Calculated properties

HSE06 run on Li2AgPuCl6 (R3) finished: theoretical band gap = 3.62 eV
r²SCAN shifted to the HSE06 gap run on BiMgS2Cl (C2/m, monoclinic) finished: refractive index at long wavelengths = 2.53, electronic permittivity = 6.41, refractive index at 589 nm = 2.71, birefringence at long wavelengths = 0.254, birefringence at 589 nm = 0.337, Abbe number = 11
r2SCAN run on Y3Ag2Zn9 (Immm, orthorhombic) finished: resistivity times mean free path along worst axis = 23.5 ×10⁻¹⁶ Ω m²
r²SCAN+rVV10 run on Cs2LiCmI6 (Fm-3m, cubic) finished: highest NQR line (I) = 69.0 MHz
r2SCAN run on BaTiPt (P4/nmm, tetragonal) finished: electrons per atom (filled shells, Ba 5p) = 6.0, band centre from the Fermi level (filled shells, Ba 5p) = -14.06 eV, electrons per atom (filled shells, Ti 3d) = 3.0, band centre from the Fermi level (filled shells, Ti 3d) = -1.93 eV, electrons per atom (filled shells, Pt 5d) = 9.0, band centre from the Fermi level (filled shells, Pt 5d) = -3.92 eV
r²SCAN+rVV10 run on CaAg2SiSe4 (I222, orthorhombic) finished: mean Bader basin volume (Ag) = 21.5 Å³, mean Bader basin volume (Ca) = 15.3 Å³, mean Bader basin volume (Si) = 8.1 Å³, mean Bader basin volume (Se) = 31.0 Å³
r2SCAN run on Eu2BN2I (R-3m, rhombohedral) finished: magnetisation = 1.22 T
r²SCAN+rVV10 run on Ra5SrSe6 (C2/m) finished: mean Bader charge (Ra) = 1.47 e, mean Bader charge (Sr) = 1.54 e, mean Bader charge (Se) = -1.48 e
r2SCAN run on VMo4Si3 (I4/mcm, tetragonal) finished: reflectance (450 nm) = 54 %, reflectance (550 nm) = 53 %, reflectance (633 nm) = 57 %, reflectance (650 nm) = 57 %
r²SCAN+U run on FeAlF6 (R-3, rhombohedral) finished: elastic constant (C15) = -6.6 GPa
r²SCAN+rVV10 run on RhH2F6 (C2/c, monoclinic) finished: energy above hull = 51 meV/atom, cohesive energy = 3.38 eV/atom, density = 3.62 g/cm³
r2SCAN run on LaGaSi (Pmma, orthorhombic) finished: field gradient Vzz (La) = 3.31 ×10²¹ V/m², field gradient's asymmetry (La) = 0.98, quadrupole coupling size (La) = 16.5 MHz, highest NQR line (La) = 3.17 MHz, field gradient Vzz (Ga) = 1.78 ×10²¹ V/m², field gradient's asymmetry (Ga) = 0.10
r2SCAN run on SrIr6In6 (Immm, orthorhombic) finished: resistivity times mean free path along worst axis = 26.6 ×10⁻¹⁶ Ω m²
r²SCAN+U run on Mg2Mn2Ta2O9 (P-3c1, trigonal) finished: gap slope with pressure = -36.7 meV/GPa, theoretical gap slope with log volume = 5.92 eV, theoretical least direct gap slope with log volume = 5.79 eV, log moment slope with log volume = 0.12, hydrostatic bulk modulus = 161 GPa
r2SCAN run on α-ZnP2O6 (C2/c) finished: elastic constant (C11) = 143 GPa, elastic constant (C12) = 49.3 GPa, elastic constant (C13) = 53.9 GPa, elastic constant (C22) = 120 GPa, elastic constant (C23) = 58.6 GPa, elastic constant (C33) = 214 GPa
r²SCAN+rVV10 run on C12H10ClNO2Ru (P-1, triclinic) finished: shear modulus = 6.6 GPa, Young's modulus = 17.4 GPa, Poisson ratio = 0.31, density = 2.09 g/cm³, hydrostatic bulk modulus = 15.2 GPa, universal anisotropy index = 2.7